First-principles data

## alpha-aluminum oxide, Zr at the Al position adjacent to La at the Al position (ZrAl–LaAl), net charge -1, spin quantum number 1, approx. C1 local symmetry
HSE06 results
net unpaired spin on all aluminum atoms combined: 0.06 electrons
net unpaired spin on all lanthanum atoms combined: 0.29 electrons
net unpaired spin on all oxygen atoms combined: 0.54 electrons
net unpaired spin on all zirconium atoms combined: 1.11 electrons

## aluminum nitride (AlN), Mg at the Al position adjacent to Mg at the Al position (MgAl–MgAl), charge state +1, total spin 3/2, approximate point group C1
PBEsol on HSE06 geometries results
remark: not a gapped ground state in this method
net unpaired spin on all aluminum atoms combined: 0.05 electrons
net unpaired spin on all magnesium atoms combined: 0.07 electrons
net unpaired spin on all nitrogen atoms combined: 2.88 electrons